Computed values

the L12 PtNi₃(111) surface (No. 221) (4.2 Å thick film) was studied in PBE, where its work function equals 5.18 eV.
Within PBEsol, the (11-20) surface of PtAs (P63/mmc) (3.9 Å film) is found to have a work function of 4.39 eV.
Within PBE+D3, the (10-11) surface of AgAl (R-3m) (10.2 Å film) is found to have a work function of 4.06 eV.
Within r²SCAN, the β-MoSi₂(0001) surface (No. 180) (11.0 Å thick film) is found to have a work function of 4.12 eV. In the lab, MoSi2 (I4/mmm) shows a work function of 4.73 eV.
Within PBEsol+D3(BJ), the (10-10) surface of KBiS2 (R-3m) (10.8 Å film) is found to have a work function of 4.48 eV.
Within PBEsol, the MnP-type PtSi(100) surface (11.2 Å thick film) is found to have a work function of 5.07 eV. Measurements on PtSi (Pnma) find a work function of 5.4 eV (300 K).
the MoGeSi(110) surface (No. 107) (11.5 Å thick film) was studied in LDA, where its work function equals 4.60 eV.
Within r²SCAN+SOC, the Sn₂Au(111) surface (No. 225) (15.4 Å thick film) is found to have a work function of 4.21 eV.
Within r²SCAN, the NiPtV(110) surface (No. 47) (8.5 Å thick film) is found to have a work function of 5.10 eV.
Within RPBE, the cubic BAs(110) surface (5.1 Å thick film) is found to have a work function of 5.43 eV.
Within PBEsol, the Bi₂AlIn(010) surface (No. 38) (12.1 Å thick film) is found to have a work function of 4.21 eV.
Within PBEsol, the Sn₂Na(100) surface (No. 69) (11.6 Å thick film) is found to have a work function of 3.37 eV.
The (001) surface of rock-salt AlAs (Fm-3m) (13.1 Å film) was studied in PBE, where its work function equals 4.65 eV.
A (110) film of PdZnAl (about 8 Å thick, with Hg for the outermost Zn) was studied in revPBE, where its work function equals 3.95 eV.
The (101) surface of ThCr2Si2-type BaRh2As2 (I4/mmm) (3.8 Å film) was studied in PBEsol, where its work function equals 4.37 eV.
The (110) surface of MnCo3 (P4/mmm) (7.9 Å film) was studied in PBEsol, where its work function equals 4.93 eV.
the AlB2-type YB₂(112̄0) surface (8.2 Å thick film) was studied in r²SCAN, where its work function equals 3.01 eV.
Within PBEsol, the TiWO₄(100) surface (No. 119) (5.9 Å thick film) is found to have a work function of 4.20 eV.
Within PBE, the Ni₂MgP(100) surface (No. 62) (12.8 Å thick film) is found to have a work function of 3.53 eV.
Within RPBE, the Os₂P₂NCl(010) surface (No. 7) (11.2 Å thick film) is found to have a work function of 5.03 eV.
the Ni₄Mn(110) surface (No. 139) (5.1 Å thick film) was studied in PBEsol (remark: doubtful), where its work function equals 5.04 eV.
Within PBEsol, the NbTaC₂(010) surface (No. 12) (4.7 Å thick film) is found to have a work function of 4.17 eV.
the IrHfSi₂(100) surface (No. 31) (6.1 Å thick film) was studied in PBE, where its work function equals 4.40 eV.
the L10 FeNi(110) surface (7.1 Å thick film) was studied in PBE, where its work function equals 4.58 eV.